With DD-r²SCANH, we obtain for β-Al2TiO5 [Cmcm] a calculated E_gap of 5.93 eV.

With r²SCAN+rVV10, we obtain for tetragonal B2NAs [P-4m2] (-0.8% uniaxial strain along [001]) (remark: doubtful: the gap is so narrow that the bands may be crossed or inverted) a calculated E_gap of 0.09 eV.

Calculations on monoclinic Sn2Cd2Se3Te [Pm] with r2SCAN meta-GGA yield a calculated E_gap of 0.00 eV.

With HSE06 hybrid DFT, we obtain for tetragonal Ir2RhNi [I-4m2] a calculated E_gap of 0.00 eV.